Calculated properties

Formula  System  Theory  Remark  IP [eV]
Zr2PtSe6  free-standing 2D crystal  BLYP  -  4.98
CIPSe  free-standing 2D crystal, -1% uniaxial strain along a shortest lattice vector  PBEsol  -  4.99
HfPtS2Se2  sheet  PBE0@PBE  doubtful  6.19
TiSnS4  free-standing 2D crystal  PBE+SOC  -  6.40
Zr3Cl4F2  sheet, -1.5% uniaxial strain in its plane, at right angles to a shortest lattice vector  HSE06@PBE  -  4.14
In3Se2S  free-standing 2D crystal, +1.5% biaxial strain in its plane  rSCAN  doubtful  6.34
ordered Zr0.75Ti0.25S2  free-standing 2D crystal, on the lattice of HfZr3S8  HSE06  -  6.98
SnSSe  free-standing 2D crystal  HSE03  doubtful  6.72
ZrS2  sheet, -1.5% biaxial strain in its plane  PBEsol  -  6.84
Sb2SeTe2  sheet, -0.5% biaxial strain in its plane  PBE  doubtful  5.52
ordered GaSe0.75S0.25  free-standing 2D crystal  WC  doubtful  5.81
tungsten ditelluride  free-standing 2D crystal, +1% biaxial strain in its plane  PBE  -  4.11
ZrSnS4  sheet, -0.5% biaxial strain in its plane  LDA  -  6.59
GeBiGaSe4  sheet  PBEsol  -  5.18
MgO  sheet  PBE  -  4.92
hafnium nitride iodide  free-standing 2D crystal, +2% biaxial strain in its plane  optB88-vdW  -  5.54
GeSb2S4  sheet  rev-vdW-DF2  doubtful  6.39
WSSe  free-standing 2D crystal  PBE  doubtful  5.81
ordered SnS0.5Se1.5  free-standing 2D crystal  PBEsol  doubtful  6.04
PtSSe  free-standing 2D crystal  LDA  doubtful  6.50
MoSeTe  free-standing 2D crystal  PBEsol  doubtful  5.55
ordered Hg0.5Zn0.5I2  free-standing 2D crystal  LDA  -  6.48
AsTeCl  free-standing 2D crystal  rSCAN  -  6.11
BiSbSeTe2  free-standing 2D crystal  PBE0@PBE  -  5.79